Computed values

With HSE06@PBE, we obtain for In4SeS3 [P1] a computed band gap of 1.80 eV.
With DFT-LDA, we obtain for trigonal Sn3SiGe5C9 [P31m] (-1% (0001) biaxial strain) a computed band gap of 1.15 eV.
As measured, Al0.5In0.5N (alloy, wurtzite, P63mc) has an optical gap of 2.56 eV (film, sputtered on sapphire, degenerate n-type 10^20-10^21 cm-3, Burstein-Moss shifted). With WC, we obtain for AlInN2 [R-3m] a computed band gap of 1.93 eV.
With DFT-LDA, we obtain for monoclinic NiCoGeSi [Pm] (applied [001]–[010] shear of +6.75%) a computed band gap of 0.00 eV.
Calculations on DyRuSi [Pnma] (on the lattice of DyCoSi) with r2SCAN meta-GGA yield a computed band gap of 0.00 eV.
With HSE06 hybrid DFT, we obtain for tetragonal Ga2PN [P-4m2] (P-4m2-ordered) a computed band gap of 0.33 eV.
With GLLB-SC, we obtain for Cs2AgAlF6 [Fm-3m] a computed band gap of 7.09 eV.
With HSE06@PBE, we obtain for orthorhombic ZnNaHCl2 [Pmmm] (at 5 gigapascals) a computed band gap of 3.52 eV.